According to r²SCAN+rVV10, Cd2Se3S (space group Cm, monoclinic) has a calculated band gap of 1.3 eV.